| Formula | Symmetry | Functional | Remark | E_form [eV atom⁻¹] |
|---|---|---|---|---|
| PdPt3Se8 | R-3 | PBEsol | - | -0.26 |
| orthorhombic lanthanum indate | Pnma | HSE06 | - | -2.66 |
| MnFe2CoPt2 | P4mm | r²SCAN | doubtful: it includes the strain energy of another functional's geometry | -0.07 |
| InAlTe2 | R3m | PET-OMAD-S (machine-learned potential) | - | -0.30 |
| CaMn2C2 | Fddd | PET-OMat-S (machine-learned potential) | - | -0.18 |
| MgBiO3 | R3 | r²SCAN | - | -1.78 |
| Y2IrNiAl | Imm2 | OFR2 | doubtful: it includes the strain energy of another functional's geometry | -0.76 |
| Ta3WRu2 | P4/mmm | r²SCAN | - | -0.33 |
| Ti3Ru3IrPt2Sn3 | Imm2 | PBEsol | - | -0.60 |
| Ta5W4Pd | P4/mmm | SG4 | doubtful: it includes the strain energy of another functional's geometry | -0.10 |
| Pb3SnSe4 | I4/mmm | PET-OMat-S (machine-learned potential) | - | -0.53 |
| CsKNa10As4 | C2/m | PBEsol | - | -0.35 |
| HfZr2Se3TeS2 | Cm | rev-vdW-DF2 | - | -1.39 |
| SrAg2Te2 | C2/c | r²SCAN | - | -0.81 |
| Pb2SnS3 | Imm2 | r²SCAN | - | -0.60 |
| InSbTe2 | R-3m | MACE-MPA-0 (machine-learned potential) | - | -0.20 |